DFT results

optB88-vdW gives scandium monoselenide in P63/mmc, #194 a DOS near E_F (about ±0.2 eV) of 0.672 states/eV per atom and a Fermi-surface average of v_F of 3.610 10⁵ m/s.

GGA-PBEsol gives silver in Fm-3m, #225 a DOS near E_F (about ±0.2 eV) of 0.263 states/eV per atom, a Fermi-surface average of v_F of 14.16 10⁵ m/s, a direction-averaged Drude plasma frequency of 9.211 eV and a ⟨ρλ⟩ (orientational average) of 8.332 10⁻¹⁶ Ω m². In the lab, Ag (Fm-3m) shows a plasma energy of 9.02 eV (Drude fit to optical data).